Relaxed structures from a DFT study of Fe on Al's site in Al7BN8 (Cm)

They can include metastable forms and reference structures, such as a clean host or a free molecule. Learned potentials proposed many of the starting structures, and made any amorphous part.

A periodic cell (Al41B6FeN48, charge +2, atomic moments summing to 2.8 μB), relaxed in r2SCAN with forces of up to 0.18 eV/Å left:
96
Lattice="9.7657 0 0.0055 4.8829 -9.1373 0.0027 -0.0177 0 -10.5579" pbc="T T T"
N 7.986 -9.119 -10.526
Al 9.928 -9.122 -10.53
Al 9.812 -6.095 -10.501
N 12.969 -6.102 -10.54
N 8.013 -3.051 -10.536
Al 9.893 -3.059 -10.526
N 7.908 -6.068 -10.427
N 10.46 -7.597 -9.651
Al 12.317 -7.594 -9.653
N 5.578 -7.652 -9.648
Fe 7.438 -7.58 -9.622
Al 2.521 -4.616 -9.641
N 10.404 -4.59 -9.613
N 5.507 -4.531 -9.633
Al 7.376 -4.47 -9.554
Al 2.463 -1.504 -9.615
N 5.461 -1.54 -9.629
Al 7.361 -1.548 -9.649
N 10.365 -1.504 -9.618
N 8.048 -7.362 -7.995
Al 9.933 -7.559 -7.892
Al 4.954 -4.575 -7.855
Al 9.788 -1.577 -7.857
Al 5.017 -7.63 -7.813
N 12.865 -7.518 -7.81
N 3.053 -4.716 -7.793
Al 9.844 -4.55 -7.842
N 7.925 -4.328 -7.754
N 7.89 -1.629 -7.799
Al 4.952 -1.5 -7.841
N 3.003 -1.427 -7.742
N 10.397 -9.099 -7.007
Al 12.255 -9.128 -6.982
N 5.56 -6.089 -6.997
N 10.634 -6.069 -7.005
B 12.247 -6.066 -6.976
Al 7.385 -5.946 -6.992
Al 2.488 -3.12 -6.951
N 5.689 -3.031 -7.01
B 7.333 -3.008 -6.987
N 10.423 -3.05 -6.972
N 0.841 -0.078 -6.981
B 2.317 -0.412 -6.79
N 12.745 -6.101 -5.393
N 7.854 -3.028 -5.387
N 2.953 -0.079 -5.423
Al 4.871 -6.097 -5.284
N 8.018 -6.101 -5.285
Al 9.898 -6.098 -5.263
Al 9.75 -3.055 -5.259
Al 5 -3.049 -5.255
Al 4.877 -0.014 -5.288
N 7.987 -0.009 -5.253
N 3.123 -3.071 -5.234
Al 0.079 -0.029 -5.227
Al 7.35 -7.609 -4.453
Al 12.236 -7.653 -4.37
N 5.483 -7.609 -4.381
N 10.35 -7.65 -4.361
Al 2.48 -4.56 -4.354
N 5.493 -4.601 -4.37
Al 7.369 -4.591 -4.413
N 5.474 -1.5 -4.356
Al 7.354 -1.496 -4.354
N 10.365 -4.559 -4.345
Al 2.477 -1.615 -4.311
N 10.369 -1.563 -4.335
Al 4.922 -7.653 -2.61
Al 9.839 -7.599 -2.582
N 7.892 -7.469 -2.583
N 7.897 -4.747 -2.551
Al 9.842 -4.598 -2.57
Al 4.928 -4.537 -2.604
Al 4.955 -1.536 -2.573
Al 9.821 -1.53 -2.566
N 12.784 -7.752 -2.525
N 3.023 -4.449 -2.509
N 3.036 -1.646 -2.492
N 7.908 -1.411 -2.514
B 7.243 -6.109 -2.104
N 5.728 -6.102 -1.816
Al 7.362 -9.124 -1.727
N 10.576 -9.136 -1.735
N 10.413 -6.1 -1.685
Al 12.268 -6.105 -1.689
B 2.444 -3.055 -1.701
N 5.536 -3.056 -1.716
Al 7.369 -3.067 -1.697
N 10.579 -3.056 -1.724
N 0.653 -0.002 -1.73
B 7.343 -0.01 -1.726
N 2.983 -3.039 -0.104
N 7.895 -0.01 -0.128
Al 5.102 -6.056 -0.022
Al 4.881 -3.04 0
Al 9.782 -0.041 -0.017

A periodic cell (Al41B6FeN48, charge -1, atomic moments summing to 3.7 μB), relaxed in r2SCAN with forces of up to 0.24 eV/Å left:
96
Lattice="9.7657 0 0.0055 4.8829 -9.1373 0.0027 -0.0177 0 -10.5579" pbc="T T T"
Al 5.002 -6.095 -10.535
N 12.888 -6.082 -10.539
Al 4.868 -3.046 -10.547
N 8.008 -3.048 -10.532
Al 9.886 -3.046 -10.526
N 3.13 -0.008 -10.534
Al 5.001 -0.002 -10.535
N 5.509 -7.655 -9.732
Al 7.363 -7.655 -9.629
N 10.35 -7.587 -9.65
Al 12.231 -7.563 -9.646
Al 2.483 -4.6 -9.641
N 10.365 -4.596 -9.633
N 5.48 -4.544 -9.632
Al 7.359 -4.539 -9.638
Al 7.374 -1.554 -9.642
Al 2.49 -1.492 -9.635
N 5.496 -1.548 -9.639
N 10.373 -1.503 -9.63
Fe 4.881 -7.716 -7.869
Al 9.855 -7.624 -7.851
Al 9.812 -4.548 -7.853
Al 4.974 -1.514 -7.853
N 7.934 -7.753 -7.789
N 12.621 -7.405 -7.802
N 3.019 -4.678 -7.805
Al 4.94 -4.601 -7.844
N 7.905 -4.443 -7.799
N 7.915 -1.652 -7.801
Al 9.837 -1.51 -7.84
N 3.07 -1.417 -7.804
Al 12.298 -9.093 -7.004
Al 7.362 -6.112 -6.974
N 10.542 -6.062 -7.002
B 12.172 -6.085 -7.025
Al 2.497 -3.04 -6.985
N 5.708 -3.046 -7.014
B 7.33 -3.048 -7.003
N 10.42 -3.049 -6.994
N 0.929 -0.102 -6.95
B 2.482 -0.022 -6.982
N 5.554 -0.005 -6.987
N 5.543 -6.055 -6.944
N 12.734 -6.085 -5.381
N 7.867 -3.048 -5.397
N 3.018 -0.004 -5.366
N 12.918 -9.13 -5.259
Al 4.871 -6.091 -5.273
N 3.138 -3.044 -5.254
Al 5.017 -3.047 -5.259
Al 9.767 -3.045 -5.278
Al 0.152 -0.003 -5.261
Al 4.902 -0.001 -5.272
N 8.019 -6.093 -5.242
Al 9.89 -6.087 -5.248
Al 7.384 -7.586 -4.361
Al 12.27 -7.641 -4.368
Al 7.373 -4.601 -4.367
Al 2.497 -4.537 -4.369
Al 2.503 -1.554 -4.364
N 5.513 -1.501 -4.352
Al 7.392 -1.488 -4.377
N 5.503 -7.591 -4.346
N 10.39 -7.636 -4.348
N 5.494 -4.585 -4.341
N 10.38 -4.539 -4.347
N 10.386 -1.558 -4.341
Al 4.962 -7.628 -2.574
Al 9.842 -7.603 -2.575
Al 4.958 -4.553 -2.573
Al 9.839 -4.577 -2.575
Al 4.963 -1.535 -2.579
Al 9.841 -1.52 -2.576
N 12.807 -7.741 -2.515
N 7.926 -7.49 -2.511
N 7.924 -4.691 -2.518
N 3.04 -4.439 -2.519
N 3.046 -1.652 -2.517
N 7.925 -1.4 -2.521
N 10.593 -9.136 -1.735
B 12.224 -9.135 -1.711
N 5.709 -6.085 -1.742
B 7.337 -6.093 -1.711
N 10.428 -6.089 -1.714
Al 12.269 -6.089 -1.702
B 2.462 -3.049 -1.714
N 5.547 -3.042 -1.706
Al 7.387 -3.045 -1.7
N 10.593 -3.049 -1.726
N 0.665 -0.012 -1.732
Al 2.504 -0.003 -1.698
N 12.749 -9.135 -0.116
N 7.867 -6.088 -0.118
N 2.987 -3.046 -0.119
Al 9.76 -6.09 0.003
Al 9.77 -0.011 -0.007

A periodic cell (Al41B6FeN48, charge +1, atomic moments summing to 3.7 μB), relaxed in r2SCAN with forces of up to 0.12 eV/Å left:
96
Lattice="9.7657 0 0.0055 4.8829 -9.1373 0.0027 -0.0177 0 -10.5579" pbc="T T T"
N 8.016 -9.135 -10.523
Al 4.997 -6.065 -10.548
Al 9.759 -6.085 -10.544
N 12.89 -6.1 -10.517
N 8.008 -3.06 -10.531
Al 4.862 -3.035 -10.547
Al 9.883 -3.043 -10.525
Al 5.008 -0.001 -10.536
Al 12.267 -7.664 -9.759
N 5.525 -7.626 -9.699
Al 7.372 -1.568 -9.651
Al 7.417 -7.637 -9.637
N 10.397 -7.585 -9.62
Al 2.472 -4.612 -9.63
N 10.368 -4.59 -9.614
N 5.466 -4.537 -9.62
Al 7.358 -4.542 -9.641
Al 2.483 -1.48 -9.635
N 5.493 -1.541 -9.628
N 10.362 -1.487 -9.621
N 12.997 -8.009 -8.092
Fe 4.971 -7.679 -7.901
Al 9.797 -4.522 -7.858
Al 4.966 -1.508 -7.854
Al 9.81 -1.546 -7.853
N 7.948 -7.74 -7.78
Al 9.88 -7.612 -7.839
Al 4.947 -4.577 -7.845
N 7.9 -4.479 -7.793
N 7.904 -1.77 -7.789
N 3.052 -1.373 -7.789
N 3.002 -4.671 -7.727
B 7.383 -9.136 -6.972
N 10.456 -9.128 -6.984
N 5.54 -6.102 -6.997
Al 7.388 -6.11 -6.971
N 10.618 -6.025 -6.966
N 5.689 -3.057 -7.003
B 7.334 -3.082 -6.999
N 10.421 -3.039 -6.976
Al 7.403 -0.154 -6.984
N 0.864 -0.053 -6.973
Al 2.488 -2.965 -6.946
B 12.084 -5.671 -6.757
N 7.88 -9.125 -5.386
N 12.722 -6.018 -5.4
N 7.857 -3.055 -5.39
Al 9.776 -9.129 -5.263
N 12.9 -9.134 -5.26
Al 4.877 -6.082 -5.272
Al 9.753 -3.036 -5.257
Al 5.005 -9.134 -5.233
N 8.004 -6.086 -5.243
Al 9.863 -6.076 -5.203
N 3.13 -3.02 -5.231
Al 5.009 -3.035 -5.245
N 5.484 -7.577 -4.359
Al 7.373 -7.577 -4.352
N 10.379 -7.625 -4.351
Al 12.249 -7.64 -4.375
N 5.485 -4.589 -4.354
Al 7.368 -4.594 -4.353
N 5.498 -1.49 -4.351
Al 7.377 -1.497 -4.361
Al 2.485 -4.474 -4.299
N 10.376 -4.529 -4.328
Al 2.496 -1.531 -4.342
N 10.383 -1.541 -4.342
Al 4.952 -7.618 -2.576
Al 9.842 -7.601 -2.567
Al 4.962 -4.55 -2.568
Al 9.83 -4.573 -2.551
Al 4.954 -1.532 -2.571
Al 9.839 -1.511 -2.568
N 12.805 -7.724 -2.541
N 7.924 -7.484 -2.514
N 7.916 -4.698 -2.512
N 3.046 -4.429 -2.49
N 3.038 -1.646 -2.501
N 7.922 -1.41 -2.538
N 5.551 -9.131 -1.722
Al 7.39 -9.129 -1.69
N 5.711 -6.085 -1.736
B 7.343 -6.09 -1.718
N 10.43 -6.088 -1.701
Al 12.269 -6.087 -1.698
B 2.454 -3.037 -1.697
N 5.544 -3.04 -1.704
Al 7.385 -3.047 -1.698
N 10.593 -3.039 -1.718
N 5.706 0.001 -1.742
B 7.343 -0.035 -1.743
N 7.87 -0.048 -0.21
N 7.877 -6.088 -0.112
N 2.98 -3.046 -0.088
Al 9.758 -0.016 -0.015

A periodic cell (Al41B6FeN48, charge +3, atomic moments summing to 1.8 μB), relaxed in r2SCAN with forces of up to 0.24 eV/Å left:
96
Lattice="9.7657 0 0.0055 4.8829 -9.1373 0.0027 -0.0177 0 -10.5579" pbc="T T T"
Al 4.999 -6.058 -10.546
Al 9.755 -6.085 -10.549
N 12.903 -6.099 -10.514
N 8.013 -3.07 -10.539
Al 9.888 -3.06 -10.546
N 3.137 -0.004 -10.533
Al 5.013 -0.012 -10.544
Al 12.254 -7.642 -9.79
Al 7.351 -1.591 -9.676
N 5.53 -7.667 -9.586
Al 7.476 -7.659 -9.627
N 10.404 -7.59 -9.622
Al 2.463 -4.606 -9.636
N 10.36 -4.597 -9.614
N 5.468 -4.548 -9.617
Al 7.358 -4.545 -9.648
N 5.483 -1.557 -9.641
Al 2.495 -1.487 -9.649
N 10.376 -1.506 -9.63
N 13.035 -7.879 -8.035
Fe 4.945 -7.705 -7.903
Al 4.913 -4.567 -7.867
Al 9.793 -4.518 -7.86
Al 9.755 -1.591 -7.909
Al 5.009 -1.52 -7.864
N 8.005 -7.757 -7.774
Al 9.939 -7.59 -7.838
N 7.88 -4.487 -7.788
N 7.876 -1.752 -7.814
N 3.073 -1.331 -7.778
N 2.994 -4.656 -7.727
N 5.545 -9.097 -7.07
N 5.48 -6.203 -7.054
B 7.689 -9.117 -6.997
N 10.478 -9.125 -6.993
Al 7.406 -6.132 -6.983
N 10.618 -6.01 -6.965
N 5.682 -3.084 -7
B 7.316 -3.095 -6.986
N 10.414 -3.012 -6.986
Al 7.413 -0.154 -6.959
Al 2.484 -2.946 -6.945
B 12.076 -5.651 -6.749
N 7.893 -9.118 -5.444
N 12.712 -6.013 -5.402
N 7.848 -3.048 -5.4
Al 9.815 -9.126 -5.257
N 7.983 -6.087 -5.259
Al 9.744 -3.026 -5.261
Al 4.953 -9.113 -5.205
N 12.87 -9.124 -5.241
Al 4.843 -6.093 -5.25
Al 9.85 -6.065 -5.206
N 3.123 -3.017 -5.238
Al 4.996 -3.041 -5.24
N 5.487 -7.577 -4.366
Al 7.376 -7.573 -4.357
N 10.362 -7.613 -4.352
Al 12.226 -7.626 -4.358
N 5.482 -4.605 -4.372
Al 7.366 -4.594 -4.356
Al 2.502 -1.529 -4.354
N 5.489 -1.495 -4.353
N 10.386 -1.515 -4.373
Al 2.47 -4.464 -4.298
N 10.362 -4.518 -4.338
Al 7.364 -1.502 -4.348
Al 4.945 -7.622 -2.574
Al 9.838 -7.599 -2.563
Al 4.959 -4.558 -2.573
Al 9.823 -4.576 -2.558
Al 4.951 -1.536 -2.57
Al 9.845 -1.508 -2.578
N 12.8 -7.729 -2.531
N 7.92 -7.489 -2.522
N 7.908 -4.714 -2.516
N 3.044 -4.428 -2.495
N 3.035 -1.641 -2.514
N 7.927 -1.405 -2.531
B 7.338 -0.026 -1.757
N 5.551 -9.125 -1.711
Al 7.393 -9.132 -1.7
N 5.71 -6.104 -1.723
B 7.34 -6.103 -1.731
N 10.428 -6.086 -1.699
Al 12.268 -6.08 -1.703
Al 7.383 -3.057 -1.705
B 2.45 -3.039 -1.712
N 5.544 -3.05 -1.714
N 10.592 -3.038 -1.736
N 5.713 0 -1.743
N 7.876 -0.047 -0.173
N 7.862 -6.111 -0.098
N 2.976 -3.051 -0.092
Al 4.872 -3.049 -0.006
Al 9.753 -0.067 -0.025

A periodic cell (Al41B6FeN48, charge -3, atomic moments summing to 2.2 μB), relaxed in r2SCAN with forces of up to 0.39 eV/Å left:
96
Lattice="9.7657 0 0.0055 4.8829 -9.1373 0.0027 -0.0177 0 -10.5579" pbc="T T T"
Al 14.61 -9.112 -10.452
Al 5.024 -6.108 -10.521
Al 9.778 -6.105 -10.544
N 12.907 -6.097 -10.525
N 8.016 -3.05 -10.536
Al 4.881 -3.045 -10.548
Al 9.895 -3.046 -10.522
N 3.169 -0.016 -10.53
Al 5.042 -0.001 -10.539
N 5.594 -7.621 -9.745
N 10.407 -7.597 -9.657
Al 7.4 -7.659 -9.612
Al 12.346 -7.625 -9.567
Al 2.488 -4.615 -9.624
N 10.371 -4.597 -9.628
N 5.485 -4.539 -9.639
Al 7.365 -4.545 -9.638
N 5.522 -1.553 -9.649
Al 2.505 -1.494 -9.63
Al 7.412 -1.529 -9.624
N 10.407 -1.527 -9.645
Fe 4.598 -7.883 -7.947
Al 5.013 -1.523 -7.856
Al 9.772 -1.37 -7.875
N 8.004 -7.76 -7.786
Al 9.957 -7.603 -7.842
N 3.002 -4.625 -7.789
Al 4.922 -4.639 -7.848
N 7.884 -4.491 -7.802
Al 9.784 -4.501 -7.85
N 7.857 -1.785 -7.767
N 3.113 -1.414 -7.815
N 12.469 -7.279 -7.716
Al 12.39 -9.095 -7.061
Al 7.326 -6.164 -6.997
N 5.504 -6.13 -7.003
N 10.494 -5.987 -6.967
B 12.124 -6.015 -6.974
N 5.68 -3.086 -7.01
B 7.31 -3.083 -7.022
Al 2.472 -2.991 -6.991
N 10.391 -2.983 -7.012
B 2.509 -0.002 -7.001
N 5.604 -0.019 -6.991
N 0.995 -0.088 -6.938
N 7.858 -3.072 -5.38
Al 5.03 -9.118 -5.307
N 7.938 -9.135 -5.34
Al 4.862 -6.116 -5.316
N 12.723 -6.047 -5.347
Al 4.995 -3.057 -5.268
Al 9.757 -3.017 -5.291
Al 4.932 0 -5.288
N 12.908 -9.136 -5.247
N 7.985 -6.101 -5.243
Al 9.852 -6.068 -5.238
N 3.114 -3.029 -5.247
Al 7.376 -7.598 -4.358
N 10.387 -7.62 -4.356
Al 12.27 -7.632 -4.386
N 5.479 -4.598 -4.355
Al 7.358 -4.607 -4.369
Al 2.485 -4.522 -4.352
Al 2.494 -1.532 -4.362
N 5.508 -1.515 -4.358
Al 7.389 -1.5 -4.395
N 5.498 -7.592 -4.339
N 10.366 -4.519 -4.342
N 10.381 -1.535 -4.337
Al 4.961 -7.638 -2.562
Al 9.842 -7.605 -2.581
Al 4.957 -4.563 -2.58
Al 9.837 -4.573 -2.571
Al 4.955 -1.536 -2.587
Al 9.838 -1.504 -2.566
N 12.807 -7.734 -2.536
N 7.926 -7.493 -2.507
N 7.923 -4.695 -2.518
N 3.04 -4.439 -2.507
N 3.04 -1.651 -2.512
N 7.922 -1.42 -2.549
N 5.701 -0.004 -1.766
N 5.718 -6.08 -1.744
B 7.349 -6.094 -1.701
N 10.436 -6.089 -1.719
Al 12.28 -6.107 -1.685
B 2.466 -3.054 -1.704
N 10.594 -3.051 -1.727
N 5.547 -3.046 -1.718
Al 7.391 -3.042 -1.701
N 0.655 -0.011 -1.693
Al 2.494 -0.001 -1.671
B 7.347 -0.011 -1.733
N 7.847 -0.021 -0.223
N 7.903 -6.083 -0.126
N 3.001 -3.057 -0.121

A periodic cell (Al41B6FeN48, charge -3, atomic moments summing to 3.5 μB), relaxed in r2SCAN with forces of up to 0.38 eV/Å left:
96
Lattice="9.7657 0 0.0055 4.8829 -9.1373 0.0027 -0.0177 0 -10.5579" pbc="T T T"
Al 14.604 -9.116 -10.508
Al 5.008 -6.113 -10.52
Al 9.773 -6.098 -10.545
N 12.893 -6.136 -10.503
Al 4.882 -3.041 -10.542
N 8 -3.003 -10.512
Al 9.875 -3.036 -10.516
N 3.157 -0.012 -10.535
Al 5.039 0 -10.541
N 5.584 -7.636 -9.745
Al 7.402 -7.649 -9.623
N 10.374 -7.59 -9.649
Al 2.489 -4.63 -9.625
N 10.368 -4.59 -9.63
N 5.481 -4.544 -9.637
Al 7.363 -4.518 -9.634
Al 2.498 -1.491 -9.628
N 5.504 -1.549 -9.644
N 10.389 -1.509 -9.635
Al 7.412 -1.423 -9.568
Al 12.314 -7.716 -9.537
Fe 4.71 -7.827 -7.906
Al 5.004 -1.52 -7.855
Al 9.767 -1.454 -7.856
N 7.971 -7.761 -7.781
Al 9.918 -7.611 -7.843
N 3.01 -4.615 -7.792
Al 4.928 -4.619 -7.845
N 7.896 -4.506 -7.799
Al 9.793 -4.524 -7.849
N 3.092 -1.406 -7.802
N 12.555 -7.252 -7.699
N 7.881 -1.84 -7.719
Al 12.354 -9.107 -7.172
N 5.52 -6.086 -6.973
Al 7.337 -6.149 -6.984
N 10.51 -6.008 -6.972
B 12.149 -6.006 -6.971
N 5.683 -3.081 -7.002
B 7.325 -3.106 -6.997
Al 2.482 -3.001 -6.983
N 10.405 -3.015 -6.998
N 0.959 -0.098 -6.96
B 2.496 -0.011 -7.001
N 5.574 -0.012 -6.99
N 7.863 -3.088 -5.365
N 3.035 -0.003 -5.351
Al 5.021 -9.134 -5.295
N 12.908 -9.133 -5.317
Al 4.865 -6.098 -5.295
N 12.729 -6.037 -5.344
Al 5.002 -3.057 -5.261
Al 9.758 -3.039 -5.281
Al 4.919 0.001 -5.289
N 7.993 -6.099 -5.233
Al 9.861 -6.072 -5.24
N 3.121 -3.035 -5.24
N 5.501 -7.596 -4.353
Al 7.378 -7.597 -4.359
N 10.386 -7.624 -4.361
Al 12.27 -7.638 -4.422
Al 2.497 -1.541 -4.36
N 5.507 -1.508 -4.364
Al 7.39 -1.492 -4.429
N 5.48 -4.593 -4.333
Al 7.36 -4.609 -4.349
Al 2.488 -4.522 -4.338
N 10.37 -4.53 -4.329
N 10.384 -1.546 -4.346
N 12.808 -7.726 -2.579
Al 4.958 -7.634 -2.577
Al 9.845 -7.603 -2.585
Al 4.955 -4.557 -2.561
Al 9.837 -4.574 -2.558
Al 4.962 -1.534 -2.589
Al 9.836 -1.509 -2.578
N 7.924 -1.42 -2.587
N 7.928 -7.488 -2.511
N 7.922 -4.688 -2.502
N 3.038 -4.442 -2.493
N 3.044 -1.654 -2.514
N 5.7 0 -1.775
B 7.359 -0.004 -1.778
N 5.714 -6.085 -1.741
B 7.349 -6.083 -1.696
N 10.438 -6.092 -1.716
Al 12.284 -6.124 -1.675
B 2.466 -3.056 -1.696
N 5.548 -3.039 -1.711
Al 7.392 -3.019 -1.687
N 10.591 -3.045 -1.72
N 0.666 -0.011 -1.719
Al 2.503 -0.001 -1.683
N 7.864 -0.008 -0.309
N 7.896 -6.07 -0.124
N 2.994 -3.057 -0.115

A periodic cell (Al41B6FeN48, charge -2, atomic moments summing to 3 μB), relaxed in r2SCAN with forces of up to 0.30 eV/Å left:
96
Lattice="9.7657 0 0.0055 4.8829 -9.1373 0.0027 -0.0177 0 -10.5579" pbc="T T T"
Al 9.764 -6.096 -10.551
Al 4.871 -3.045 -10.55
Al 4.858 -9.118 -10.506
Al 5.021 -6.101 -10.526
N 12.902 -6.09 -10.528
N 8.013 -3.052 -10.538
Al 9.891 -3.047 -10.525
N 3.146 -0.01 -10.531
Al 5.018 -0.001 -10.536
N 5.562 -7.63 -9.732
N 10.38 -7.592 -9.653
Al 7.384 -7.652 -9.619
Al 12.289 -7.591 -9.606
Al 2.489 -4.604 -9.63
N 10.371 -4.597 -9.63
N 5.485 -4.537 -9.64
Al 7.364 -4.545 -9.641
N 5.507 -1.551 -9.647
Al 7.388 -1.553 -9.638
Al 2.492 -1.489 -9.629
N 10.381 -1.513 -9.636
Fe 4.708 -7.846 -7.881
Al 9.8 -4.526 -7.851
Al 4.99 -1.517 -7.857
Al 9.791 -1.451 -7.855
N 7.973 -7.756 -7.786
Al 9.907 -7.614 -7.846
N 12.535 -7.33 -7.752
N 3.011 -4.644 -7.796
Al 4.933 -4.617 -7.85
N 7.897 -4.47 -7.805
N 7.874 -1.739 -7.784
N 3.088 -1.41 -7.806
Al 12.353 -9.1 -7.038
N 5.52 -6.087 -6.983
Al 7.337 -6.137 -6.99
N 10.519 -6.024 -6.983
B 12.149 -6.045 -6.994
N 5.688 -3.063 -7.013
B 7.314 -3.068 -7.019
Al 2.481 -3.013 -6.988
N 10.401 -3.014 -7.001
N 0.96 -0.094 -6.952
B 2.502 -0.004 -6.996
N 5.585 -0.013 -6.992
N 12.73 -6.066 -5.363
N 7.863 -3.058 -5.388
N 3.036 -0.001 -5.358
Al 5.037 -9.132 -5.276
N 12.918 -9.135 -5.256
Al 4.871 -6.1 -5.301
Al 5.006 -3.051 -5.264
N 3.126 -3.036 -5.251
Al 9.762 -3.036 -5.281
Al 4.918 0 -5.285
N 8 -6.097 -5.246
Al 9.869 -6.077 -5.244
Al 7.381 -7.59 -4.362
N 10.39 -7.628 -4.354
Al 12.272 -7.637 -4.377
Al 7.365 -4.604 -4.372
Al 2.492 -4.529 -4.361
Al 2.5 -1.544 -4.363
N 5.511 -1.506 -4.356
Al 7.391 -1.493 -4.385
N 5.501 -7.59 -4.344
N 5.486 -4.59 -4.347
N 10.374 -4.532 -4.341
N 10.385 -1.549 -4.338
Al 4.964 -7.634 -2.567
Al 9.845 -7.604 -2.579
Al 4.958 -4.558 -2.575
Al 9.839 -4.575 -2.57
Al 4.961 -1.534 -2.583
Al 9.841 -1.511 -2.569
N 12.809 -7.738 -2.524
N 7.929 -7.493 -2.512
N 7.924 -4.695 -2.523
N 3.039 -4.438 -2.513
N 3.045 -1.648 -2.515
N 7.925 -1.41 -2.533
N 5.717 -6.082 -1.744
B 7.348 -6.094 -1.708
N 10.437 -6.09 -1.717
Al 12.28 -6.098 -1.691
B 2.465 -3.05 -1.71
N 5.549 -3.043 -1.713
Al 7.39 -3.047 -1.704
N 10.595 -3.049 -1.726
N 0.658 -0.012 -1.707
Al 2.497 0 -1.684
N 5.707 0 -1.749
B 7.345 -0.004 -1.719
N 7.855 -0.011 -0.167
N 7.891 -6.085 -0.126
N 2.99 -3.047 -0.12

A periodic cell (Al41B6FeN48, charge -2, atomic moments summing to 4.2 μB), relaxed in r2SCAN with forces of up to 0.34 eV/Å left:
96
Lattice="9.7657 0 0.0055 4.8829 -9.1373 0.0027 -0.0177 0 -10.5579" pbc="T T T"
Al 4.988 -6.103 -10.529
Al 9.754 -6.096 -10.549
N 12.878 -6.124 -10.516
Al 4.877 -3.042 -10.54
N 7.997 -3.011 -10.514
Al 9.872 -3.041 -10.518
N 3.135 -0.011 -10.534
Al 5.016 -0.003 -10.542
N 5.518 -7.657 -9.733
Al 7.374 -7.655 -9.629
Al 12.264 -7.672 -9.582
N 10.355 -7.591 -9.647
Al 2.483 -4.62 -9.633
N 10.363 -4.593 -9.632
N 5.477 -4.55 -9.631
Al 7.36 -4.521 -9.632
Al 2.492 -1.494 -9.628
N 5.497 -1.546 -9.639
Al 7.398 -1.454 -9.584
N 10.376 -1.503 -9.629
Fe 4.869 -7.731 -7.878
Al 9.806 -4.541 -7.85
Al 4.992 -1.516 -7.851
N 7.939 -7.756 -7.785
Al 9.874 -7.618 -7.847
N 3.017 -4.634 -7.799
Al 4.933 -4.602 -7.839
N 7.904 -4.486 -7.797
Al 9.799 -1.499 -7.843
N 3.078 -1.406 -7.798
N 12.637 -7.293 -7.736
N 7.903 -1.791 -7.732
Al 12.336 -9.093 -7.142
Al 7.36 -6.124 -6.969
N 10.533 -6.039 -6.99
B 12.176 -6.028 -6.997
N 5.696 -3.065 -7.003
B 7.337 -3.084 -6.991
Al 2.492 -3.017 -6.98
N 10.417 -3.039 -6.99
N 0.936 -0.103 -6.952
B 2.489 -0.021 -6.987
N 5.567 -0.003 -6.995
N 5.539 -6.059 -6.942
N 12.733 -6.05 -5.36
N 7.865 -3.078 -5.371
N 3.027 -0.004 -5.363
N 12.912 -9.13 -5.317
Al 4.866 -6.088 -5.271
Al 5.01 -3.053 -5.258
Al 9.761 -3.046 -5.276
Al 0.138 -0.002 -5.275
Al 4.916 0 -5.287
N 8.011 -6.096 -5.231
Al 9.882 -6.079 -5.245
N 3.13 -3.04 -5.243
N 5.503 -7.594 -4.353
Al 7.382 -7.592 -4.361
N 10.387 -7.631 -4.359
Al 12.269 -7.64 -4.414
Al 2.501 -1.547 -4.361
N 5.51 -1.504 -4.362
Al 7.391 -1.487 -4.42
N 5.487 -4.587 -4.327
Al 7.367 -4.607 -4.349
Al 2.491 -4.527 -4.346
N 10.375 -4.535 -4.333
N 10.387 -1.553 -4.346
N 12.806 -7.73 -2.568
Al 4.956 -7.63 -2.582
Al 9.843 -7.604 -2.584
Al 4.954 -4.555 -2.56
Al 9.836 -4.577 -2.562
Al 4.963 -1.534 -2.588
Al 9.836 -1.516 -2.583
N 7.924 -1.412 -2.572
N 7.925 -7.49 -2.512
N 7.921 -4.69 -2.501
N 3.036 -4.441 -2.499
N 3.045 -1.655 -2.516
N 5.701 0.001 -1.764
B 7.353 -0.001 -1.767
N 5.707 -6.089 -1.736
B 7.342 -6.086 -1.701
N 10.43 -6.094 -1.713
Al 12.274 -6.114 -1.688
B 2.462 -3.054 -1.7
N 5.545 -3.039 -1.706
Al 7.388 -3.024 -1.688
N 10.588 -3.045 -1.72
N 0.669 -0.011 -1.734
Al 2.506 -0.004 -1.695
N 7.865 -0.002 -0.269
N 7.872 -6.082 -0.116
N 2.99 -3.054 -0.115
Al 9.747 -0.012 -0.005
